r²SCAN+rVV10 predicts that SiF4 on aminated m-HfO2(001) with 3.8 nm⁻² of bridging NH2 and 3.8 nm⁻² of bridging OH (coverage 0.95 × 10¹⁴ cm⁻², molecular state) (remark: the surface is metastable, as it has a lower form) has an E_def(surface) of 0.66 eV, a deformation energy of the adsorbate of 3.02 eV, an adsorbate-surface interaction energy relative to the deformed fragments of -4.99 eV, a ΔE_c,nl on adsorption (nonlocal dispersion term) of -0.35 eV, an adsorption ΔZPE of 0.02 eV and a largest harmonic wavenumber of the adsorbed species of 924 1/cm. r²SCAN+rVV10 predicts that enol Hhfac adsorbed on bare GaN(10-10) (coverage 1.01 × 10¹⁴ cm⁻², molecular state) (remark: at best metastable, as a reacted form is lower in r2SCAN+rVV10) has an E_def(surface) of 0.87 eV, a deformation energy of the adsorbate of 3.05 eV, an adsorbate-surface interaction energy relative to the deformed fragments of -6.71 eV and a ΔE_c,nl on adsorption (nonlocal dispersion term) of -0.66 eV.